| Crystal | System | Functional | Remark | Result |
|---|---|---|---|---|
| cyclo[CH2CH2CH2CH2CH] on Si-terminated C54 TiSi2(111) | - | rev-vdW-DF2 | this method missed its lab check | energy of formation from CH4(g) and H2(g) 3.38 eV |
| interstitial O in amorphous Ga-Zn oxide (Ga:Zn = 5:1) | at a site where it rests at charge 0 as a peroxide ion, with O bonded to Ga at 2.00 Å, Zn at 2.32 Å, and O bonded to Ga at 1.89 Å, Ga at 1.93 Å, Fermi level at the conduction band minimum, against ½O2 | hybrid DFT (HSE06) | a learned potential made the glass; not checked against measurements, and a related check on crystals missed; one site in one model | defect formation energy, q = 0 1.09 eV; defect formation energy, q = -2 -2.32 eV |
| nitrogen incorporated in place of oxygen in an amorphous InGaZnO4 network quenched at 270 kelvin per picosecond | O site with initial bond lengths O–Zn 2.00 and 2.00 Å, O–In 2.09 Å, O–Ga 2.26 Å, Fermi level at the CBM, chemical potentials from ½N2 and ½O2 | hybrid DFT (HSE06) | a learned potential made the glass; not checked against measurements, and a related check on crystals missed; one site in one model | defect formation energy, q = -1 3.87 eV |
| Mo(CH3C(O)CC(CH3)O)(acac)2 adsorbed on Mo(110) | acac: acetylacetonate | r2SCAN+rVV10//rev-vdW-DF2 | the same calculation in rev-vdW-DF2 missed its lab check; some starts fell apart, so it may be short-lived | formation energy relative to Mo(s), CH4(g), H2O(g) and H2(g) 10.49 eV |
| CH2C(O)CHC(CH2)O adsorbed on Rh(111) with an I precoverage of 3.0 nm⁻² | surface cell area 1.01 nm² | optB88-vdW//rev-vdW-DF2 | the same calculation in rev-vdW-DF2 missed its lab check on clean surfaces | formation energy E_f with respect to gaseous CH4, H2O and H2 4.65 eV; ΔE_ads relative to the clean surface (positive = weaker adsorption) 0.26 eV |
| nitrogen substituting for oxygen in amorphous indium gallium oxide with In:Ga = 2:1 | Fermi level at the conduction band edge, reference states ½N2 and ½O2, oxygen site with original nearest neighbors Ga (1.83 Å) and In (2.11, 2.19 Å) | hybrid DFT (HSE06) | a learned potential made the glass; not checked against measurements, and a related check on crystals missed; a single hole may be bound too weakly; one site in one model | defect formation energy, q = 0 4.63 eV |
| interstitial F in amorphous Ga-Zn-O with an Ga/Zn atomic ratio of 1/2 | site where it relaxes to a fluoride ion in the -1 charge state, d(F–Ga) = 1.95 Å, d(F–Zn) = 2.09, 2.41 Å, E_F = E_C, μ_F = ½E(F2) | HSE06 (relaxed in HSE06) | a learned potential made the glass; not checked against measurements; one site in one model | defect formation energy, q = -1 -3.72 eV |
| cyclo[C(CHCH)CHCHCHCH]* on Co(0001) | - | optB88-vdW//rev-vdW-DF2 | the same calculation in rev-vdW-DF2 missed its lab check | energy of formation from CH4(g) and H2(g) 6.57 eV |
| COOH adsorbed on Al3Sc(111) exposing both Al and Sc atoms | - | RPBE//rev-vdW-DF2 | the same calculation in rev-vdW-DF2 missed its lab check | formation energy E_f with respect to gaseous H2O, CH4 and H2 2.06 eV |
| O vacancy close to the Si(001)/HfO2 interface | 0.3 Å into the amorphous HfO2 from interface 1, the upper (001) face of Si against HfO2, at a site bonded to 1 Hf + 2 Si, Fermi level at the VBM of Si, against O2 molecules | hybrid DFT (HSE06) | one site in one model; not checked against measurements | formation energy (q = +1) 5.30 eV |
| CNH2 on the Al-terminated (110) surface of Al3Ti | - | optB88-vdW//rev-vdW-DF2 | the same calculation in rev-vdW-DF2 missed its lab check | formation energy E_f with respect to gaseous CH4, NH3 and H2 1.61 eV |
| surface-bound SiI2OCH3 on (210)-oriented HfSi (silicon termination, axial lengths b < c < a) | - | rev-vdW-DF2 | this method missed its lab check | formation energy relative to CH4(g), H2O(g), SiH4(g), HI(g) and H2(g) -3.55 eV |
| atomic H adsorbed on Co/Si-terminated CoSi(100) precovered with 20.5 Co per nm² | surface cell area 1.17 nm² | RPBE//rev-vdW-DF2 | the same calculation in rev-vdW-DF2 missed its lab check on clean surfaces | formation energy w.r.t. H2 gas -0.45 eV; ΔE_ads relative to the clean surface (positive = weaker adsorption) -0.33 eV |
| C2 adsorbed on CoSi2(110) exposing both Co and Si atoms | - | RPBE//rev-vdW-DF2 | the same calculation in rev-vdW-DF2 missed its lab check | energy of formation from CH4(g) and H2(g) 4.38 eV |
| chlorine substituting for oxygen in amorphous indium gallium oxide with In:Ga = 1:1 | Fermi level at the conduction band edge, reference states ½Cl2 and ½O2, oxygen site with original nearest neighbors Ga (1.83 Å) and In (2.09, 2.10 Å) | HISS | a learned potential made the glass; not checked against measurements; one site in one model | defect formation energy, q = +1 2.63 eV |
| IrCl adsorbed on the Ir(111) surface precovered with 7.8 × 10^14 CO/cm² | surface cell area 1.03 nm² | rev-vdW-DF2 | this method missed its lab check on clean surfaces; the layer rearranges into a higher form than its reference, and a lower one may exist | reaction energy of formation from solid iridium, gaseous HCl and gaseous H2 0.69 eV; ΔE_ads relative to the clean surface (positive = weaker adsorption) 0.67 eV |
| CH2CHCH on Ru(0001) | - | RPBE//rev-vdW-DF2 | the same calculation in rev-vdW-DF2 missed its lab check | energy of formation from CH4(g) and H2(g) 3.26 eV |
| cyclo[C(CH)CCCHCH] on the Si termination of PtSi(011) (axis setting b < a < c) | - | optB88-vdW//rev-vdW-DF2 | the same calculation in rev-vdW-DF2 missed its lab check | energy of formation from CH4(g) and H2(g) 7.77 eV |
| CHC(C)O on Cu(111) | - | RPBE//rev-vdW-DF2 | the same calculation in rev-vdW-DF2 missed its lab check | formation energy E_f with respect to gaseous CH4, H2O and H2 8.04 eV |
| an O vacancy near the interface of Al2O3 on Si(001) | 4.3 Å into the amorphous Al2O3 from interface 1, the upper (001) face of Si against Al2O3, at a site bonded to 3 Al, Fermi level at the VBM of Si, against O2 molecules | DFT (r2SCAN) | one site in one model; not checked against measurements | formation energy (q = 0) 6.62 eV |
| interstitial fluorine in amorphous indium gallium zinc oxide (In:Ga:Zn = 1:1:4) | site of a threefold-coordinated fluoride anion at charge -1, F bound to Zn at 2.02 and 2.07 Å and In at 2.23 Å, E_F at the bottom of the conduction band, ½F2 reference | HISS | a learned potential made the glass; not checked against measurements; one site in one model | defect formation energy, q = -1 -3.68 eV |
| one added water molecule (whole or as two hydroxyls) in amorphous In-Ga-Zn oxide (In:Ga:Zn = 10:1:1) | mean over sites beside voids, Fermi level at the conduction band minimum, against water vapour | HISS | a learned potential made the glass; not checked against measurements, and a related check on crystals missed; without dispersion | formation energy (charge 0, as two hydroxyls) -1.39 eV; formation energy (charge 0, as a whole molecule) -0.60 eV |
| fluorine-on-oxygen substitutional defect in amorphous indium-gallium-zinc oxide (In:Ga:Zn molar ratio of 1:3:2) | at an O site with original Ga–O bond lengths of 1.87, 1.87 and 1.88 Å, E_F at the CBM, referenced to ½F2 and ½O2 | DFT (r2SCAN) | a learned potential made the glass; not checked against measurements; one site in one model; in a larger cell the conduction band may take its electrons | defect formation energy, q = -1 1.69 eV |
| fluorine-on-oxygen substitutional defect in amorphous indium-gallium-zinc oxide (In:Ga:Zn molar ratio of 5:1:6) | substituting for O that had Zn neighbors at 1.94, 1.97 and 2.03 Å and one In at 2.10 Å, Fermi energy at the conduction band edge, with respect to ½F2 and ½O2 | HISS | a learned potential made the glass; not checked against measurements; one site in one model | defect formation energy, q = +1 -1.19 eV |
| OH adsorbed on Ni/Si-terminated NiSi(111) | - | RPBE//rev-vdW-DF2 | the same calculation in rev-vdW-DF2 missed its lab check | energy of formation from H2O(g) and H2(g) -1.09 eV |
| adsorbed SiH2N(CH3)2 on silicon-terminated MoSi2(10-11) (hexagonal polymorph) | - | rev-vdW-DF2 | this method missed its lab check; the surface itself rearranges; some starts fell apart, so it may be short-lived | reaction energy of formation from gaseous CH4, NH3, SiH4 and H2 0.05 eV |
| PO on the Si-terminated (10-12) surface of TaSi2 | - | rev-vdW-DF2 | this method missed its lab check; some starts fell apart, so it may be short-lived | formation energy E_f with respect to gaseous H2O, PH3 and H2 -1.29 eV |
| chlorine substituting for oxygen in amorphous indium zinc oxide with In:Zn = 1:1 | at an O site with original In–O bond lengths of 2.08, 2.12 and 2.15 Å, E_F at the CBM, referenced to ½Cl2 and ½O2 | DD-PBE0 | a learned potential made the glass; not checked against measurements; one site in one model; may include the glass's own relaxation; includes a lasting rearrangement of the glass | defect formation energy, q = +1 1.59 eV |
| TaHCp2 adsorbed on N-terminated ε-TaN(10-11) | - | r2SCAN+rVV10//rev-vdW-DF2 | the same calculation in rev-vdW-DF2 missed its lab check; a pose with a barely broken bond is lower; some starts fell apart, so it may be short-lived | reaction energy of formation from solid tantalum, gaseous CH4 and gaseous H2 9.08 eV |
| self-trapped holes (a peroxide at charge +2) in amorphous In-Ga-Zn oxide (In:Ga:Zn = 1:3:6) | on atoms within a few Å of an O site at the top of the valence band, originally bonded to Ga at 1.87 Å, Zn at 1.94 Å, Zn at 1.95 Å, Zn at 2.24 Å, Fermi level at the conduction band minimum, against the perfect film | hybrid DFT (HSE06) | a learned potential made the glass; not checked against measurements, and a related check on crystals missed; one site in one model | defect formation energy, q = +2 3.77 eV |
| chlorine substituting for oxygen in amorphous indium gallium oxide with In:Ga = 1:5 | substituting for O that had Ga neighbors at 1.91, 2.06 and 2.07 Å and one In at 2.33 Å, Fermi energy at the conduction band edge, with respect to ½Cl2 and ½O2 | DFT (r2SCAN) | a learned potential made the glass; not checked against measurements; one site in one model; in a larger cell the conduction band may take its electrons; includes a lasting rearrangement of the glass | defect formation energy, q = -1 3.82 eV |
| SiH adsorbed on Si-terminated MnP-type RhSi(011) (axes b < a < c) | - | RPBE//rev-vdW-DF2 | the same calculation in rev-vdW-DF2 missed its lab check | energy of formation from SiH4(g) and H2(g) -0.37 eV |